Simulation summary

monoclinic ZrO2 (space group P21/c), La on Zr's site next to Sc on Zr's site, charge -1, spin 1/2, about C1 symmetry, nucleus: O with 1 O at 2.12 Å, 3 Zr at 2.18 to 2.21 Å and 1 Sc at 2.66 Å, 2.12 Å from the atom with the most spin | DFT-HSE06 (remark: this charge is never the stable one) | spin-up minus spin-down p occupation in the atom's PAW sphere 0.405 electrons
β-gallium oxide (space group C2/m), Au$_\text{Ga}$, charge -1, spin 1/2, on the Ga site with 6 O at a mean 2.00 Å, about C1 symmetry, nucleus: O with 3 Ga at 1.85 to 2.08 Å and 1 Au at 2.17 Å, 2.17 Å from the atom with the most spin | DFT-HSE06 | spin-up minus spin-down p occupation in the atom's PAW sphere 0.087 electrons
α-Al2O3 (space group R-3c), Cd on Al's site, charge 0, spin 1/2, about C1 symmetry, nucleus: O with 3 Al at 1.83 to 1.95 Å and 1 Cd at 2.23 Å, 2.67 Å from the atom with the most spin | DFT-HSE06 | spin-up minus spin-down p occupation in the atom's PAW sphere 0.057 electrons
HZO (space group Pc), Y$_\text{Zr}$-N$_\text{O}$, polar orthorhombic phase, Hf and Zr in alternate (001) planes, charge +1, spin 1/2, on the O site with 2 Hf and 1 Zr at a mean 2.11 Å, about C1 symmetry, nucleus: O with 1 N at 1.36 Å, 1 Hf at 2.10 Å and 1 Zr at 2.26 Å, 1.36 Å from the atom with the most spin | DFT-HSE06 | spin-up minus spin-down p occupation in the atom's PAW sphere 0.178 electrons
rutile titanium dioxide, H$_\text{i}$-Al$_\text{Ti}$, charge -1, spin 1/2, about C1 symmetry, nucleus: O with 3 Ti at 1.88 to 2.03 Å, 2.03 Å from the atom with the most spin | DFT-HSE06 | spin-up minus spin-down p occupation in the atom's PAW sphere -0.007 electrons
wurtzite gallium nitride (space group P6$_{3}$mc), Vac$_\text{Ga}$-Be$_\text{Ga}$, charge -1, spin 3/2, about C1 symmetry, nucleus: N with 1 Be at 1.76 Å and 2 Ga at 1.93 Å, with the most spin | DFT-HSE06 | spin-up minus spin-down p occupation in the atom's PAW sphere 0.547 electrons
ferroelectric orthorhombic hafnium oxide, Zr$_\text{Hf}$-Si$_\text{Hf}$, charge +1, spin 1/2, about C1 symmetry, nucleus: O with 1 Si at 1.78 Å, 1 Hf at 2.48 Å and 1 Zr at 2.71 Å, with the most spin | DFT-HSE06 (remark: the electron may be partly the host's own) | spin-up minus spin-down p occupation in the atom's PAW sphere 0.594 electrons
alpha-quartz SiO2 (space group P3221), S on O's site next to Sn on Si's site, charge +3, spin 1/2, about C1 symmetry, nucleus: O with 1 S at 1.55 Å and 1 Si at 1.74 Å, 1.55 Å from the atom with the most spin | DFT-HSE06 | spin-up minus spin-down p occupation in the atom's PAW sphere 0.120 electrons
hafnium silicate (space group I4$_{1}$/amd), Vac$_\text{O}$-B$_\text{Si}$, charge +2, spin 1/2, about Cs symmetry, nucleus: O with 1 Si at 1.63 Å and 2 Hf at 2.09 to 2.40 Å, 2.57 Å from the atom with the most spin, mean of 2 alike | DFT-HSE06 | spin-up minus spin-down p occupation in the atom's PAW sphere 0.056 electrons
hexagonal boron nitride, Al$_\text{B}$-Al$_\text{B}$, at the measured lattice, charge +1, spin 1/2, about C2 symmetry, nucleus: N with 3 B at 1.43 to 1.47 Å, 2.42 Å from the atom with the most spin, mean of 2 alike | DFT-HSE06 | spin-up minus spin-down p occupation in the atom's PAW sphere 0.022 electrons
tetragonal strontium titanate, Ag$_\text{Ti}$, charge 0, spin 1/2, about C1 symmetry, nucleus: O with 1 Ti at 1.85 Å, 1 Ag at 2.11 Å and 2 Sr at 2.58 to 2.64 Å, 2.11 Å from the atom with the most spin | DFT-HSE06 (remark: this charge is never the stable one; some of the distortion may be the host's own) | spin-up minus spin-down p occupation in the atom's PAW sphere 0.165 electrons
A-type lanthanum oxide, Vac$_\text{O}$-Ge$_\text{La}$, charge 0, spin 1/2, on the O site with 4 La at a mean 2.39 Å, about Cs symmetry, nucleus: O with 4 La at 2.32 to 2.57 Å, part of the defect, 3.39 Å from the atom with the most spin | DFT-HSE06 (remark: this charge is never the stable one) | spin-up minus spin-down p occupation in the atom's PAW sphere 0.010 electrons
magnesium oxide (space group Fm-3m), Pd$_\text{Mg}$, charge -1, spin 1/2, about D4h symmetry, nucleus: O with 5 Mg at 1.99 to 2.12 Å and 1 Pd at 2.24 Å, 2.24 Å from the atom with the most spin, mean of 4 alike | DFT-HSE06 | spin-up minus spin-down p occupation in the atom's PAW sphere 0.047 electrons
sinoite (disilicon dinitride oxide), O$_\text{N}$-F$_\text{O}$, charge +1, spin 1/2, about C1 symmetry, nucleus: N with 3 Si at 1.70 to 1.74 Å, 3.16 Å from the atom with the most spin | DFT-HSE06 (remark: this charge is never the stable one) | spin-up minus spin-down p occupation in the atom's PAW sphere 0.003 electrons
w-aluminum nitride, Au$_\text{Al}$, charge -1, spin 1/2, about C3v symmetry, nucleus: N with 4 Al at 1.88 to 1.91 Å, 4.78 Å from the atom with the most spin, mean of 3 alike | DFT-HSE06 | spin-up minus spin-down p occupation in the atom's PAW sphere 0.010 electrons
bixbyite In2O3 (space group Ia-3), Tc on In's site, charge +2, spin 1, on the In site with 6 O at a mean 2.19 Å, about C2 symmetry, nucleus: O with 1 Tc at 1.92 Å and 3 In at 2.31 to 2.36 Å, 1.92 Å from the atom with the most spin, mean of 2 alike | DFT-HSE06 | spin-up minus spin-down p occupation in the atom's PAW sphere 0.053 electrons